First-principles data

DFT (PBEsol) predicts that (Mg, Ta)-codoped w-AlN with Mg on 16.7% and Ta on 8.33% of cation sites ((0001) film at +1% biaxial strain, one quasi-random Al36Mg8Ta4N48 cell) (remark: not checked against measurements) has a static permittivity perpendicular to c (at fixed strain) of 9.23 and a static permittivity along c (at fixed strain) of 11.55.
LDA on r²SCAN+rVV10 geometries gives a free-standing (111) film of 5 cation layers cut from polar orthorhombic (Pca21) Hf0.5Zr0.5O2 (polar axis c, Hf and Zr in alternate planes, with 1 H2O taken up on each face per 45 Å² cell) (remark: the same calculation in r2SCAN+rVV10 missed its lab check; includes the effect of the field from its faces' net charge) an energy change from the bare film (per H2O taken up, negative if favorable) of -2.011 eV.
ωB97M-V//ωB97X-D3(BJ) predicts that the gas-phase dissociative electron attachment e⁻ + HfCpF3 → HfF3⁻ + Cp (remark: not checked against measurements) has a thermochemical threshold energy at 0 K of 3.19 eV.
LAK on r²SCAN geometries gives interstitial H (charge 0; as H on metal; nearest metals Zn at 1.7 Å, Ga at 2.5 Å, Ga at 2.8 Å, Ga at 2.9 Å and In at 2.9 Å) in amorphous mixed oxide of indium, gallium and zinc in the atomic proportions 1:2:1 (remark: not checked against measurements; a learned potential made the glass; this form is never the stable one in HSE06) a standard deviation of the whole ESR pattern from In, Ga and H hyperfine splittings of 18.3 mT, a standard deviation of the whole ESR pattern from In, Ga and H hyperfine splittings (without the nucleus that adds most) of 3.6 mT and a participation ratio of the spin (as a share of a cell of about 170 atoms) of 0.035.
DFT (r2SCAN) predicts that a Ga atom (bonded to 5 O at 1.85 to 2.01 Å) in amorphous In-Ga-Zn oxide (In:Ga:Zn = 1:1:2) (defect-free, quenched sample 1) (remark: such values missed their lab check; a learned potential made the glass) has a quadrupole coupling C_Q of ⁷¹Ga of -11.8 MHz and a field-gradient asymmetry η of 0.82.
DD-RSH-CAM gives interstitial Ta in As2Se3 (C2/m) a distance from the Ta atom to its nearest neighbour, Se (charge -1) of 2.37 Å.
ωB97M-V/SMD//B3LYP-D4 with no outer waters gives the reaction [Ru(H₂O)₆]³⁺ + C₃H₁₀N₂ ⇌ [Ru(C₃H₁₀N₂)(H₂O)₄]³⁺ + 2 H₂O in aqueous solution (ligand, in any protonation state: 1,3-diaminopropane) (remark: this method missed its lab check; the method's mean absolute error on like measurements is 8.1 log units) a log10 of the binding constant at 25 °C of 28.7 and a standard Gibbs energy of reaction at 25 °C of -163.6 kJ/mol.
r²SCAN+rVV10 predicts that the etch step (*Si)2(*SiH)Si(NH2) + H2O(g) → (*Si)2Si(NH2)(OH) + *SiH2 (H2O breaking the Si-Si dimer bond) on (100) silicon with a 2×1 dimer reconstruction and every dimer atom singly H-terminated (1.18 nm² cell) has a change in the cell's outward dipole (at the transition state, from the surface before the step) of 0.21 e Å, a Hirshfeld charge of the reacting O atom (at the transition state) of -0.15 e, a Hirshfeld charge of the reacting H atom (at the transition state) of 0.12 e and a change in the cell's outward dipole (with the products adsorbed, from the surface before the step) of -0.01 e Å.
r²SCAN molecular dynamics gives the recoil ejection of Al from the surface of bare α-Al2O3(1-102) (kick along the outward normal to the Al atom, which has 5 Al-O bonds to the surface and lies 0.41 Å below the highest atom, 1.22 nm² cell at 0 K, one trajectory after a recoil of 19.8 eV) a rise of the Al (at 4.59 fs) of 0.54 Å, a rise of the Al (at 9.53 fs) of 1.07 Å, a rise of the Al (at 14.11 fs) of 1.52 Å, a rise of the Al (at 20.33 fs) of 2.05 Å, a rise of the Al (at 27.47 fs) of 2.58 Å and a rise of the Al (at 33.87 fs) of 3.01 Å.
harmonic transition-state theory on RPBE//rev-vdW-DF2 gives the reaction CH* → C* + H* on Si-terminated MnP-type RhSi(011) (axes b < a < c) a log10 of the forward rate constant in s⁻¹ (200 °C) of -1.6, a log10 of the forward rate constant in s⁻¹ (300 °C) of 1.0, a log10 of the forward rate constant in s⁻¹ (400 °C) of 2.8 and a log10 of the backward rate constant in s⁻¹ (300 °C, per site at unit coverages) of 5.9.
DFT (r2SCAN) predicts that tetragonal (P42/nmc) HfO2 with Si on 3.12% of the cation sites and uncompensated vacancies on 3.12% of the O sites (stress-free, one quasi-random Hf31SiO62 cell) (remark: not checked against measurements; the tetragonal cell is distorted, and is tetragonal only on average; the atoms moved further after the cell was relaxed, which leaves some stress) has a shortest edge of the pseudocubic cell of 5.049 Å, a middle edge of the pseudocubic cell of 5.053 Å and a longest edge of the pseudocubic cell of 5.184 Å.
hybrid DFT (HSE06) gives a Ni_Al center in Al₇N₈Sc (Cm, #8) (an ordered alloy, on the 2a site with 4 N neighbours at a mean 1.91 Å, with the pure elements as reservoirs) (remark: a hybrid suits this metal reservoir poorly; not checked against measurements) a formation energy with Fermi level at valence band top (charge -2) of 11.01 eV.